First-principles data

K2Gd4Cu4S9 (C2/m) / r2SCAN meta-GGA / total magnetic moment per atom: 0.00 μB/atom
KIn2CrCl6 (P21/c) / r2SCAN+U+rVV10 / VBM offset between the two spin channels: 0.07 eV / energy separation between the spin-up and spin-down conduction band minima: 1.21 eV
Ba2InTiS5 (Cmc21) / HSE06 hybrid DFT / calculated VBM–CBM gap: 2.26 eV
Li2SrCaCl6 (R3) / r2SCAN+rVV10 / distance between the nearest lithium and chlorine atoms: 2.47 Å / distance between the nearest calcium and chlorine atoms: 2.73 Å / distance between the nearest strontium and chlorine atoms: 2.85 Å